Calculations on Y$_{2}$Co$_{2}$CIn$_{2}$ in C2/m, #12 (under 10 GPa pressure) with MGGAC yield a computed electronic band gap of 0.00 eV.

With HSE06@PBE, we obtain for Hf$_{2}$N$_{2}$O in C2/m, #12 (+2% (001) biaxial strain) a computed electronic band gap of 3.25 eV.

With r²SCAN, we obtain for Al$_{2}$TlIn$_{3}$Sb$_{6}$ in Pmm2, #25 a ΔH$_{f}$ of -0.18 eV/atom.

With MACE-MPA-0 (machine-learned potential), we obtain for AlCoPtY$_{3}$Mg$_{3}$ in P$\bar{6}$, #174 a volume of 21.9 Å³/atom.